Q: What does hybrid DFT (HSE06) give for RbTmO2(11-20) surface in R-3m (3.4 Å film) (remark: doubtful: it includes the strain energy of another functional's geometry)?
A: The E_surf is 0.04 J/m^2.

Task: estimate the DFT (r2SCAN) result for Y2C(001) surface in Fd-3m (5.1 Å film).
Answer: E_surf 0.92 J/m^2